Calculated properties

[non-spin-polarized r2SCAN+rVV10//rev-vdW-DF2 in VASP] reaction Al(N(CH3)2)I* → Al(N(CH3)2)* + I* on θ-CuAl2(101) (remark: the same calculation in rev-vdW-DF2 missed its lab check; these minima needn't be the lowest): ETS − E_min, with min the local minimum just before the transition state = 0.410 eV, transition-state energy relative to the local minimum just after it on the reaction path = 0.249 eV
[LAK on r2SCAN geometries] amorphous indium zinc oxide with an atomic In:Zn ratio of 1:3, O atom (bonded to 2 In and 2 Zn; 3.21 Å from the defect) at an O vacancy with one H 2.2 Å away (charge -1; as H on metal; the missing O was bonded to 1 In and 3 Zn; the metals nearest to the vacant site are Zn at 1.6 Å, In at 1.9 Å, Zn at 2.1 Å, Zn at 2.2 Å and Zn at 3.2 Å) (remark: such values missed their lab check; a learned potential made the glass; the structure isn't a minimum in HSE06; it may ionize in a larger cell; metals trap two of the electrons, and in HSE06 such forms are almost never as stable as charge +1): C_Q(¹⁷O) = -2.88 MHz
[binary-encounter-Bethe (BEB) theory on G0W0 levels//ωB97X-D3(BJ)] gaseous InF3(thf), name: trifluoro(tetrahydrofuran)indium (remark: not checked against measurements): electron-impact total ionization cross section (TICS) at 12 eV = 0.00484 Å², electron-impact total ionization cross section (TICS) at 15 eV = 0.866 Å², electron-impact total ionization cross section (TICS) at 20 eV = 4.20 Å², electron-impact total ionization cross section (TICS) at 30 eV = 10.1 Å², electron-impact total ionization cross section (TICS) at 50 eV = 16.2 Å², electron-impact total ionization cross section (TICS) at 70 eV = 18.3 Å²
[rev-vdW-DF2] cleavage of CH3OH* into CH3O* and H* on the (10-15) face of ruthenium predosed with 1.2 chd per square nanometre, 1.69 nm² cell, chd: 1,3-cyclohexadiene (remark: this method missed its lab check on clean surfaces' barriers): activation energy from the adsorbed reactant = 0.55 eV, reverse activation energy relative to the separately adsorbed products = 1.45 eV
[r2SCAN ΔSCF on r2SCAN+rVV10 geometries] amorphous HfO2 with a surface fluorine density of 6.7 nm⁻², F atom (bonded to Hf of the surface) of reacted XeF2 (split into Xe (with no bond to the surface) and 2 × F (on Hf)), coverage 0.84 × 10¹⁴ cm⁻² (remark: its lab check passed, but had no case like this; one small patch, and a learned potential made the glass; the surface is metastable, as it has a lower form; other products may be lower): F 1s binding energy (referenced to the vacuum level of the adsorbate-free surface, calibrated to one measured line) = 689.30 eV
[PBEsol] GaN, layered hexagonal, buckling suppressed by constraint, cation-site dopants Be (12.5%) and Sn (12.5%), no applied stress, one SQS realization with cell contents Ga36Be6Sn6N48 (remark: not checked against measurements): energy relative to the wurtzite phase = 395.9 meV per formula unit
[HSE06] baddeleyite (zirconia), point defect S_O, charge +3, spin 1/2, on the O site with 3 Zr at a mean 2.09 Å, about C1 symmetry, nucleus: Zr with 6 O at 2.03 to 2.30 Å and 1 S at 2.98 Å, 2.98 Å from the atom with the most spin (remark: this charge is never the stable one; the isotropic part is numerically unsure by about 3 MHz; the isotropic part lacks core polarization): isotropic component of the ⁹¹Zr hyperfine tensor = -0.75 MHz
[r2SCAN+rVV10] β-Si3N4(0001) (NH2: 6.0/nm², NH: 6.0/nm²), reaction Si-N-H* + AlCl3 → Si-N-AlCl2* + HCl (next cycle's ligand exchange; following N-H* + SiCl4 → N-SiCl3* + HCl and then N-SiCl3* + NH3 → N-SiCl2(NH2)* + HCl and then N-SiCl2(NH2)* + NH3 → N-SiCl(NH2)2* + HCl and then N-SiCl(NH2)2* + NH3 → N-Si(NH2)3* + HCl; the grafted Si is bonded to one NH of the surface), in-plane supercell area of 1.50 nm² (remark: not checked against measurements): reactant Ead (negative for exothermic adsorption) = -2.48 eV, overall reaction energy ΔE (isolated reactants → isolated products) = -1.32 eV, energy of reaction with all products still adsorbed, relative to the isolated reactants = -1.73 eV, ΔE_des (gaseous product) = 0.41 eV
[HSE06] 2H-aluminum nitride, (Ti_Al–Hf_Al) defect complex, most stable configuration of each charge state (remark: not checked against measurements): ΔE^f (q = 0, hydrostatic, ΔV/V0 = -1.5%) = 281 meV, ΔE^f (q = 0, hydrostatic, ΔV/V0 = +1.5%) = -274 meV, change in defect formation energy at -2% biaxial strain in the (001) plane for charge state 0 = 634 meV, change in defect formation energy at +2% biaxial strain in the (001) plane for charge state 0 = -704 meV, E_form(ε = -1%) − E_form(ε = 0), uniaxial σ ∥ [100], q = 0, lowest-energy orientation = 70 meV, E_form(ε = +1%) − E_form(ε = 0), uniaxial σ ∥ [100], q = 0, lowest-energy orientation = -153 meV
[LAK on r2SCAN geometries] anatase-phase TiO2 (space group I41/amd) with 3.12% of the O atoms replaced by F (1.8×10²¹ cm⁻³), non-SOC calculation, ordered array of neutral impurities, host at its undoped r2SCAN lattice constants (remark: the same calculation in HSE06 missed its lab check): εF − εv = 3.301 eV, m*_opt (electrons) = 1.20 m₀, ωp (unscreened) = 1.45 eV
[rev-vdW-DF2] SiH2I adsorbed on Si-terminated CoSi2(111) precovered with 0.7 iPr-dad per nm², 1.49 nm² cell, iPr-dad: 1,4-diisopropyl-1,4-diazabutadiene: shortest Si-Co distance (adsorbate Si, surface Co) = 2.30 Å, minimum Si-Si bond length between adsorbate and surface = 2.79 Å, d(Si–H) in the adsorbate = 1.50 Å, d(Si–I) in the adsorbate = 2.59 Å
[G0W0@ωB97X-D3(BJ)//ωB97X-D3(BJ)] gaseous W(CO)3(NH3), name: amminetricarbonyltungsten (remark: not checked against measurements): vertical ionization energy from occupied level 7 (counted from the HOMO, degenerate levels as one) = 15.3 eV, vertical ionization energy from occupied level 8 (counted from the HOMO, degenerate levels as one) = 17.1 eV, vertical ionization energy from occupied level 9 (counted from the HOMO, degenerate levels as one) = 17.8 eV, vertical ionization energy from occupied level 10 (counted from the HOMO, degenerate levels as one) = 19.3 eV, vertical ionization energy from occupied level 11 (counted from the HOMO, degenerate levels as one) = 30.5 eV, vertical ionization energy from occupied level 12 (counted from the HOMO, degenerate levels as one) = 32.6 eV
[r2SCAN+rVV10//rev-vdW-DF2] O2(ad) → 2 O(ad) on the MeCp-precovered Rh(211) surface, 1.7 MeCp per nm², in-plane cell area 1.78 nm² (remark: the same calculation in rev-vdW-DF2 missed its lab check on clean surfaces' barriers; the layer has a lower arrangement that the search missed; counts from the reactant's rearranged layer; the top may be too high, as its layer is in a higher form than the reactant's; the slab's lower magnetic state isn't used; the clean surface's value is doubtful; the clean surface's cell may differ in width): difference in gas-referenced transition-state energy between the covered and clean surfaces (covered − clean) = -0.23 eV
[RPBE//rev-vdW-DF2] the reaction Si2Cl6* → SiCl2SiCl3* + Cl* on Si-terminated TaSi2(10-12) precovered with 6.5 CH3O per nm², 1.53 nm² cell (remark: the surface itself rearranges; the barrier may be too low, as DFT didn't follow the whole path; the reactant is unbound in this method, so this means little): activation energy from the adsorbed reactant = 1.84 eV
[r²SCAN] amorphous Ga-Zn oxide (Ga:Zn = 1:2), Zn atom (bonded to 4 O; 3.00 Å from the defect) at an O vacancy (charge +2; the missing O was bonded to 1 Ga and 2 Zn; nearest metals Ga at 1.9 Å, Zn at 2.6 Å, Zn at 3.0 Å, Ga at 3.0 Å and Zn at 3.6 Å) (remark: such values missed their lab check; a learned potential made the glass): ⁶⁷Zn NQCC (C_Q) = 25.1 MHz, electric-field-gradient (EFG) asymmetry η = 0.39
[LAK on r2SCAN geometries] amorphous In-Ga oxide (In:Ga = 1:2), O atom (bonded to 3 In and 1 Ga; 3.12 Å from the defect) at an O vacancy (charge +2; the missing O was bonded to 2 In and 1 Ga; nearest metals In at 1.6 Å, Ga at 2.6 Å, In at 2.6 Å, Ga at 3.1 Å and Ga at 3.6 Å) (remark: such values missed their lab check; a learned potential made the glass; includes a lasting rearrangement of the glass): C_Q(¹⁷O) = -2.58 MHz
[r2SCAN with semicore states] amorphous InGaZnO_x (In/Ga/Zn molar ratio 10/1/1), O atom (bonded to 4 In at 2.08 to 2.39 Å), undefected host, quenched structure no. 5 (remark: such values missed their lab check; a learned potential made the glass; the sign means little, as η is near 1): C_Q(¹⁷O) = -2.23 MHz
[DD-RSH-CAM] rock-salt lead selenide, point defect Te_Se (remark: this method missed its lab check): only thermodynamically stable charge state = 0.00 e
[DD-PBE0 on HSE06 geometries] ordered Hf0.5Zr0.5O2 (#7), (H_i–Si_Hf) defect complex, polar orthorhombic, layer-by-layer Hf/Zr ordering on (001), defect charge 0, total spin 1/2, defect point group ≈ C1 (remark: this charge is never the stable one): total spin population on the H atoms = 0.22 electrons, total spin population on the Hf atoms = 0.01 electrons, total spin population on the O atoms = 0.36 electrons, total spin population on the Si atoms = 0.39 electrons, total spin population on the Zr atoms = 0.03 electrons
[HSE06 (relaxed in HSE06)] substitutional H on an O site in amorphous indium silicon oxide (In/Si = 5/1), site mean (remark: a learned potential made the glass; not checked against measurements; leaves out levels buried in the valence band, so may be too shallow; some of its traps are shallow in r2SCAN, and may ionise in a larger cell): occupied Kohn–Sham defect level relative to the CBM, q = -1 = -0.80 eV
[r2SCAN+rVV10] In2 cluster adsorbed on the bare WC(0001) surface with W termination, most stable horizontal arrangement: minimum In-In interatomic distance in the cluster = 3.03 Å, d_min to surface W = 2.84 Å, net Bader charge of the cluster = 0.18 e, net spin magnetisation of the cluster by Hirshfeld partitioning = 0.4 μ_B, cluster–substrate binding energy excluding the relaxation of the detached cluster (positive = bound) = 4.99 eV
[r2SCAN-D4//ωB97X-D3(BJ)] gas-phase dissociation YCl2(OSiMe3) → YCl(OSiMe3) + Cl (remark: not checked against measurements): bond dissociation energy at 0 K = 5.29 eV
[PBEsol ΔSCF on r2SCAN+rVV10 geometries] OH-terminated α-cristobalite SiO2(101) bearing 4.9 single Si–OH groups per square nanometer, C atom (in C5HCuF6O2; bonded to 3 F and C; one of 2 alike) of the adsorbed product of the step O-H* + Cu(hfac)2 → O-Cu(hfac)* + Hhfac, coverage 0.61 × 10¹⁴ cm⁻² (remark: not checked against measurements; the product may have lower forms): C 1s binding energy shift relative to C bonded to 4 H in gas-phase CH4 = 7.39 eV
[r2SCAN on HSE06 geometries] cassiterite (tin dioxide), (Zn_Sn–Nb_Sn) defect complex, charge 0, spin 1/2, about Cs symmetry, nucleus: Sn with 6 O at 2.05 to 2.07 Å, 4.8 Å from the atom with the most spin, mean of 2 alike (remark: the isotropic part lacks core polarization): isotropic ¹¹⁹Sn hyperfine coupling constant A_iso = 21.7 MHz, anisotropic ¹¹⁹Sn hyperfine coupling constant b (A∥ = a + 2b) = -0.63 MHz